Calculated properties

According to r2SCAN+rVV10, N4 P2 S1 Si1 (P21, no. 4) has a calculated density of 2.85 g/cm^3, a ΔE vs. competing phases of 142 meV atom⁻¹ and a cohesive energy per atom of 4.80 eV/atom.
At the r2SCAN+U level, O2 Sr1 Ti1 (Cmcm, no. 63) shows a calculated density of 4.44 g/cm^3 and a ΔE vs. competing phases of 191 meV atom⁻¹.
In the lab, Co2 Si1 (Pnma) shows a density of 7.28 g/cm³ (273 K). According to r2SCAN, Co2 Si1 (Pnma, no. 62) has a calculated density of 7.74 g/cm^3, a ΔE vs. competing phases of 4 meV atom⁻¹, a cohesive energy per atom of 5.02 eV/atom and a DOS(E_F) of 0.47 per eV per atom.
According to r2SCAN+rVV10, Al1 N1 Sn1 (P3m1, no. 156) has a calculated density of 5.60 g/cm^3, a ΔE vs. competing phases of 164 meV atom⁻¹, a cohesive energy per atom of 4.96 eV/atom and a DOS(E_F) of 0.20 per eV per atom.
According to r2SCAN, Cu2 O6 Ru1 Zr1 (P1, no. 1) has a calculated density of 6.27 g/cm^3, a ΔE vs. competing phases of 65 meV atom⁻¹, a cohesive energy per atom of 5.41 eV/atom and a DOS(E_F) of 0.09 per eV per atom.
According to r2SCAN, MgNb2N4 (P41212) has a calculated density of 5.11 g/cm^3, a ΔE vs. competing phases of 67 meV atom⁻¹ and a cohesive energy per atom of 5.94 eV/atom.
According to r2SCAN+rVV10, O5 Ru1 Ta1 (C2, no. 5) has a calculated density of 7.72 g/cm^3, a ΔE vs. competing phases of 19 meV atom⁻¹ and a cohesive energy per atom of 6.27 eV/atom.
According to r2SCAN, Cu3AsO4 (I-42m) has a calculated density of 5.72 g/cm^3, a ΔE vs. competing phases of 158 meV atom⁻¹ and a cohesive energy per atom of 3.94 eV/atom.
At the r2SCAN+rVV10 level, Bi2 C1 (P2, no. 3) shows a calculated density of 9.10 g/cm^3, a ΔE vs. competing phases of 22 meV atom⁻¹, a cohesive energy per atom of 4.25 eV/atom and a DOS(E_F) of 0.08 per eV per atom.
According to r2SCAN+rVV10, Br1 H1 Mn2 S1 (I4mm, no. 107) has a calculated density of 4.01 g/cm^3, a ΔE vs. competing phases of 165 meV atom⁻¹ and a cohesive energy per atom of 3.43 eV/atom.
At the r2SCAN level, Al1 Fe1 Ge2 (P-3m1, no. 164) shows a calculated density of 5.37 g/cm^3, a ΔE vs. competing phases of 65 meV atom⁻¹, a cohesive energy per atom of 4.06 eV/atom and a DOS(E_F) of 0.24 per eV per atom.
According to r2SCAN+rVV10, AlSiNSeF2 (Cmcm) has a calculated density of 3.69 g/cm^3, a ΔE vs. competing phases of 322 meV atom⁻¹, a cohesive energy per atom of 4.98 eV/atom and a DOS(E_F) of 0.08 per eV per atom.
According to r2SCAN, Ca2 O7 Ru2 (Ima2, no. 46) has a calculated density of 4.91 g/cm^3 and a cohesive energy per atom of 5.31 eV/atom.
According to r2SCAN+rVV10, Bi1 Pb1 Te3 (R-3, no. 148) has a calculated density of 7.32 g/cm^3, a ΔE vs. competing phases of 216 meV atom⁻¹, a cohesive energy per atom of 2.75 eV/atom and a DOS(E_F) of 0.05 per eV per atom.
According to PBEsol, Al2 Cu1 Fe3 (Amm2, no. 38) has a calculated density of 6.74 g/cm^3 and a DOS(E_F) of 0.48 per eV per atom.
At the r2SCAN+rVV10 level, C1 Nb1 O4 (R-3, no. 148) shows a calculated density of 3.14 g/cm^3, a ΔE vs. competing phases of 61 meV atom⁻¹ and a cohesive energy per atom of 6.48 eV/atom.
At the r2SCAN level, Fe4 Si5 V2 (Ibam, no. 72) shows a calculated density of 6.00 g/cm^3, a ΔE vs. competing phases of 10 meV atom⁻¹, a cohesive energy per atom of 5.03 eV/atom and a DOS(E_F) of 0.48 per eV per atom.
At the r2SCAN+U level, Au1 Co3 O6 (P-1, no. 2) shows a calculated density of 7.31 g/cm^3.
According to r2SCAN, As4 Cu29 Mg1 O40 (P-1, no. 2) has a calculated density of 5.87 g/cm^3, a ΔE vs. competing phases of 29 meV atom⁻¹ and a cohesive energy per atom of 4.16 eV/atom.
According to r2SCAN+rVV10, Er(OH)Se (Pnnm) has a calculated density of 7.00 g/cm^3 and a ΔE vs. competing phases of -8 meV atom⁻¹.
According to r2SCAN+rVV10, Co1 Ga1 S5 Ta1 (Pnma, no. 62) has a calculated density of 4.74 g/cm^3, a ΔE vs. competing phases of 90 meV atom⁻¹, a cohesive energy per atom of 4.76 eV/atom and a DOS(E_F) of 0.32 per eV per atom.
According to r2SCAN+rVV10, Os2TiGe (Fm-3m) has a calculated density of 14.89 g/cm^3, a ΔE vs. competing phases of 0 meV atom⁻¹, a cohesive energy per atom of 6.98 eV/atom and a DOS(E_F) of 0.02 per eV per atom.
According to r2SCAN+rVV10, Ga1 In1 Mg1 Se4 (I-4, no. 82) has a calculated density of 4.72 g/cm^3, a ΔE vs. competing phases of 3 meV atom⁻¹ and a cohesive energy per atom of 3.52 eV/atom.
At the r2SCAN+rVV10 level, Cs2 Cu1 Ga1 I6 (Imm2, no. 44) shows a calculated density of 4.66 g/cm^3, a ΔE vs. competing phases of 44 meV atom⁻¹ and a cohesive energy per atom of 2.73 eV/atom.
According to r2SCAN, B13 C1 Tm1 (Ima2, no. 46) has a calculated density of 4.59 g/cm^3.
According to r2SCAN+rVV10, FeSi3P5 (P63/mmc) has a calculated density of 3.28 g/cm^3, a ΔE vs. competing phases of 176 meV atom⁻¹, a cohesive energy per atom of 4.23 eV/atom and a DOS(E_F) of 0.36 per eV per atom.
At the SCAN level, Au2 O6 Sb1 Ta1 (C2/m, no. 12) shows a calculated density of 8.94 g/cm^3.
According to r2SCAN, Sr3ScAs3 (Pnma) has a calculated density of 4.22 g/cm^3 and a cohesive energy per atom of 4.02 eV/atom.
According to r2SCAN, Cu1 O6 Pt2 Sc1 (P42/nnm, no. 134) has a calculated density of 8.43 g/cm^3, a ΔE vs. competing phases of 229 meV atom⁻¹, a cohesive energy per atom of 4.89 eV/atom and a DOS(E_F) of 0.39 per eV per atom.
In experiments on Co1 Se2 (Pa-3), the density is 7.1618 g/cm³ (300 K). At the r2SCAN level, Co1 Se2 (Pnma, no. 62) shows a calculated density of 6.90 g/cm^3, a cohesive energy per atom of 3.57 eV/atom and a DOS(E_F) of 0.364 per eV per atom.
At the r2SCAN level, Rh2PdSi3 (P212121) shows a calculated density of 7.79 g/cm^3, a ΔE vs. competing phases of -11 meV atom⁻¹, a cohesive energy per atom of 5.60 eV/atom and a DOS(E_F) of 0.11 per eV per atom.
Experiment gives IrSi (Pnma) a density of 13.065 g/cm³ (X-ray). According to r2SCAN, MnP-type IrSi (Pnma) has a calculated density of 12.95 g/cm^3, a cohesive energy per atom of 6.63 eV/atom and a DOS(E_F) of 0.347 per eV per atom.